Simulation summary

r2SCAN gives B replacing N (site 2 of 2) in 413 MAX phase Ti4AlN3 (doped with 16.7% boron) a lattice constant a of 3.009 Å, a lattice constant c of 23.60 Å, a mean distance from the doped site to its 6 nearest neighbours of 2.172 Å and a change in volume per atom of 2.769 %.
PBEsol predicts that As replacing Co in L21 FeCo2Ge (substitution level 1/16) has a substitution energy of 2.46 eV.
PBEsol predicts that Ti3Au3Zn3Al2Ga in P-1 has a density of states within about 0.4 eV of the Fermi level of 0.591 states/eV per atom, a shear modulus (Hill average) of 63.50 GPa, a Young's modulus (Hill average) of 164.8 GPa, a highest zone-centre vibration of the computed cell of 335.5 cm⁻¹, an energy of mixing from TiAuZnGa and TiAuZnAl in the Pmmm structure of 0.145 meV/atom and a Poisson's ratio (Hill average) of 0.297.
EAM (force field) predicts that MoPd2 in Cmcm has a volume of 15.9 Å³ per atom.
PBEsol predicts that CaMgSb2 in Pmmn has a bulk modulus of 41 GPa.
PBEsol predicts that the vacancy-ordered double perovskite Cs2TeCl6(111) surface (12.0 Å thick) has a surface energy of 0.06 J/m².
LDA gives In4Al4S7I in P1 (near configuration) (remark: doubtful: it includes the strain energy of another functional's geometry) an interaction energy of the pair (negative for attraction) of 0.386 eV.
PBEsol predicts that the NiSiSe(100) surface in Pca2_1 (8.5 Å thick) has a surface energy of 0.93 J/m².